Computed values

HISS predicts that rhombohedral Nb3Ta2Mo2 intermetallic in R-3m, rhombohedral has a computed band-gap energy of 0.00 eV.

evGW0@r2SCAN gives rhombohedral Cd3MgSe2S2 in R3m, rhombohedral (2 + 2 superlattice) a computed band-gap energy of 2.19 eV.